formula  space group  system  functional  remark  result
Cd<sub>3</sub>HgZn<sub>2</sub>Se<sub>6</sub>  #8  point defect Va<sub>Se</sub><sup>×</sup> (next to 2 Cd, 1 Hg and 1 Zn), 36-atom cell, from the pure elements  rMS-RPBEl  doubtful: it includes the strain energy of another functional's geometry  E<sub>f</sub> 1.52 eV
MnRhCl<sub>6</sub>  #5  two-dimensional crystal, 2 layers  rev-vdW-DF2  -  maximum local spin moment 3.650 μ_B
Ag<sub>7</sub>Cu<sub>3</sub>(110) slab  #123  4.0 Å film  HSE06  -  near-Fermi-level density of states (DOS, window half-width ≈ 0.2 eV) 0.247 states/eV per atom
SrSiO3  Pm-3m  Bi substituting for Si, 1 in 8  r²SCAN  -  unit-cell parameter a 3.873 Å; average nearest-neighbor distance at the 6-coordinate dopant site 2.326 Å; atomic volume change ΔΩ/Ω<sub>0</sub> 18.70 %
HfTi2N  Cmmm  (100) surface, 4.6 Å film  r²SCAN  -  calculated band-gap energy 0.00 eV
Bi2Sn3As6  Cm  -  HSE06  -  near-Fermi-level density of states (DOS, window half-width ≈ 0.4 eV) 0.219 states/eV per atom
HfGeTe  -  thin film exposing the (100) face, about 10 Å thick, with Si for the outermost Ge  HSEsol+SOC  -  calculated band-gap energy 0.00 eV
Ta4W3Mo4  C2/m  -  r²SCAN  -  shortest interatomic distance 2.733 Å
Ba<sub>2</sub>TbNbO<sub>6</sub>(100) slab  #87  8.9 Å film  PBEsol  -  maximum local spin moment 5.791 μ_B
ordered Ta<sub>0.6</sub>Nb<sub>0.4</sub>C  #71  point defect Va<sub>Ta</sub><sup>×</sup> (site 1 of 2), 50-atom cell  HISS  -  near-Fermi-level density of states (DOS, window half-width ≈ 0.4 eV) 0.231 states/eV per atom
scandium monogermanide(001) slab  #141  10.0 Å film  PET-OMAD-S (machine-learned potential)  -  surface formation energy 1.05 J/m²
BiTeO<sub>4</sub>  #1  point defect Se<sub>Te</sub> (3-fold site), 1 in 8  DSH  -  calculated widest DOS gap near the Fermi level E<sub>F</sub> 4.529 eV; calculated E<sub>LUMO</sub> − E<sub>HOMO</sub> 4.529 eV
NbMoSn<sub>4</sub>  #140  point defect Pb<sub>Sn</sub>, 1 in 16  HSE06  -  substitution energy 0.57 eV
PbAl<sub>2</sub>ZrO<sub>6</sub>(10-10) slab  #164  6.0 Å film  HSEsol  -  calculated minimum vertical band gap 3.498 eV
MgYPt<sub>4</sub>Al<sub>2</sub>  -  thin film exposing the (11-20) face, about 9 Å thick (on the ordered crystal's own axes), with Li for the outermost Mg  r²SCAN  -  work function φ 4.33 eV
chalcopyrite silver indium telluride  -  point defect Co<sub>Ag</sub>, 1 in 8  PBEsol  -  net magnetic moment of the simulation cell (spin only) 2.074 μ_B; maximum local spin moment 1.614 μ_B
Ti<sub>2</sub>Rh<sub>6</sub>B(111) slab  #225  9.0 Å film  r²SCAN  -  work function φ 5.19 eV
La<sub>4</sub>InTe<sub>3</sub>(100) slab  #139  16.0 Å film  r2SCAN+SOC  -  work function φ 3.05 eV
BaSrTe2  P4/mmm  neutral Ba vacancy, 32-atom cell  r²SCAN  -  mean outward relaxation of the nearest neighbours around the defect -0.001 Å; maximum atomic displacement in the host lattice 0.042 Å
Co<sub>6</sub>AlSi  #123  -  PBEsol  -  unit-cell parameter a 3.633 Å; c lattice constant 6.442 Å
NbIrCo<sub>4</sub>  #216  point defect N<sub>i</sub><sup>×</sup>, 24-atom cell  HSE06  doubtful: the cells may be in different spin or electronic states, so their differences needn't come from the stated change  near-Fermi-level density of states (DOS, window half-width ≈ 0.4 eV) 0.270 states/eV per atom; near-E<sub>F</sub> spin polarization -21.88 %; net magnetic moment of the simulation cell (spin only) 30.86 μ_B
Ca<sub>2</sub>MnI<sub>6</sub>  -  two-dimensional crystal  vdW-DF-C09  -  electron affinity χ 4.16 eV
Nb<sub>2</sub>CSe<sub>2</sub>  #166  -  rev-vdW-DF2  -  bulk modulus B<sub>0</sub> 64 GPa
ordered K<sub>0.4</sub>Li<sub>0.6</sub>I  #12  point defect Na<sub>Li</sub> (4-fold site), 1 in 9  HSE06  -  substitution energy 0.11 eV